compound  space group  case  theory  remark  work function Φ [eV]
osmium monosilicide (OsSi)  Pm$\bar{3}$m  free-standing [110] NW (diameter 0.79 nm), 16 atoms per unit cell, composition Os$_{8}$Si$_{8}$  RPBE on rescaled r2SCAN geometries  this method missed its lab check on elements' work functions  4.52